a free-standing (110) film of 4 cation layers cut from rutile (P42/mnm) TiO2, 2×1 cell, with 2 HF taken up on each face per 38 Å² cell by LDA on r2SCAN+rVV10 geometries (remark: not checked against measurements; these methods wrongly put other TiO2 phases below rutile) → E − E(bulk P42/mnm rutile + free HF) at 0 K -149.9 meV per cation